According to HSE, a substitutional Li impurity at the Ag site in AgPd₆Sb (#123) (1/4 substitution) has an electronic DOS in a window of about ±0.4 eV centered on the Fermi energy of 0.500 states/eV per atom. At the HSE level, the (110) surface of VPdAu (I4mm) (13.6 Å film) shows a calculated electronic band gap of 0.00 eV. According to EV93, the (010) surface of BaAs3 (P21/c) (7.8 Å film) has an electron affinity of 3.44 eV. According to r²SCAN, Al₈C₂O₃S₅ (#1) has an electron band mass of 0.34 mₑ. At the r2SCAN+rVV10 level, AlO₆Sc₂V (#146) shows a largest on-site spin moment of 1.584 μ_B. At the PET-OMat-S (machine-learned potential) level, AsFeNi₅ (#123) shows a cell volume per atom of 12.1 Å³ per atom. According to Stillinger-Weber (force field), Hg3CdSeSTe2 (Pm) has a B_0 of 48 GPa. At the DFT-LDA level, FrK2NbO4 (I-42m) (remark: doubtful: it includes the strain energy of another functional's geometry) shows a heat of formation of -2.36 eV per atom. At the vdW-DF level, the (110) face of antifluorite Li₂S (#225) (film thickness 4.0 Å) shows an ionization potential of 5.23 eV. According to rVV10, the (100) face of CuOPU (#129) (film thickness 5.6 Å) has an E_vac − E_F of 4.08 eV. According to GGA-PBEsol, Bi₃Sb₂Se (#12) has an electronic DOS in a window of about ±0.4 eV centered on the Fermi energy of 0.469 states/eV per atom, a shear modulus (VRH average) of 14.93 GPa, a Hill-averaged Young's modulus of 41.32 GPa, a Poisson's ratio from the Hill-averaged bulk and shear moduli of 0.384, a longitudinal wave velocity of the polycrystalline aggregate of 3.008 km/s and an isotropic aggregate V_S of 1.305 km/s. According to r²SCAN, CoNi₆RhRu₈ (#8) has a calculated electronic band gap of 0.00 eV.